## Ta3Mn8Cd in P3m1
PBEsol results
formation energy: -0.2 eV/atom

## SrMgGa4 in P6/mmm
LDA results
remark: doubtful: it includes the strain energy of another functional's geometry
formation energy: -0.4 eV/atom

## Zr2V2Ge3 in C2/m
PBEsol results
formation energy: -0.4 eV/atom

## AuSbTe in C2/c
optB88-vdW results
remark: doubtful: it includes the strain energy of another functional's geometry
formation energy: -0.1 eV/atom

## Mg2CoSn in P6_3/mmc
SevenNet-l3i5 (machine-learned potential) results
formation energy: -0.1 eV/atom

## PdAu3Sn6 in P3m1
r2SCAN-L results
remark: doubtful: it includes the strain energy of another functional's geometry
formation energy: -0.1 eV/atom

## LiPt4PdSb in P4/mmm
r2SCAN results
formation energy: -0.4 eV/atom

## ordered ZrTaSi0.25Ge0.75 in Pm
PET-OMAD-S (machine-learned potential) results
formation energy: -0.7 eV/atom